Simulation summary

When Mo1 Re1 S4 (P-6m2) is calculated with DFT-LDA, the E_form is -0.77 eV atom⁻¹.

We ran DFT (PBEsol) on InScO3 (R3m) and found that its E_form is -2.58 eV atom⁻¹.

We ran DFT (PBE) on Ge1 Hf6 Ni16 Sn6 (Fm-3m) and found that its E_form is -0.38 eV atom⁻¹.

When PdIn2Sn2 (I4mm) is calculated with PET-OMAD-S (machine-learned potential), the E_form is -0.19 eV atom⁻¹.

We ran PBE+U on NaCaVF6 (P-31c) and found that its E_form is -3.55 eV atom⁻¹.

When CuInO2 (P4mm) is calculated with optB88-vdW (remark: doubtful: it includes the strain energy of another functional's geometry), the E_form is -0.90 eV atom⁻¹.

We ran DFT (PBEsol) on Ba1 Hf3 O9 Sr2 (P-3m1) and found that its E_form is -3.38 eV atom⁻¹.

We ran PET-MAD-S 1.6 (machine-learned potential) on Ge1 Si4 Sn3 (R3m) and found that its E_form is 0.17 eV atom⁻¹.

We ran DFT (PBEsol) on Cu1 Ga1 O8 W2 (P2) and found that its E_form is -1.89 eV atom⁻¹.

When Cu2 Ru1 (Fm-3m) is calculated with DFT (PBEsol), the E_form is 0.99 eV atom⁻¹.

When Al1 Ga1 Sb2 (P3m1) is calculated with DFT (PBE), the E_form is -0.16 eV atom⁻¹.

When S1 Se1 Zn2 (P-4m2) is calculated with r2SCAN meta-GGA, the E_form is -0.91 eV atom⁻¹.

We ran WC on O6 Sn2 Ti1 Zr1 (Amm2) (remark: doubtful: it relaxed to a cell whose proportions differ from the given one's by over 8%) and found that its E_form is -2.50 eV atom⁻¹.

When Cu1 In2 Te4 (I-4) is calculated with DFT (PBEsol), the E_form is -0.19 eV atom⁻¹.

When Ag1 Mn1 (R-3m) is calculated with PET-OMat-S (machine-learned potential) (remark: not the ground state), the E_form is 0.33 eV atom⁻¹.

We ran vdW-DF-C09 on CdN2 (Pna21) and found that its E_form is 0.31 eV atom⁻¹.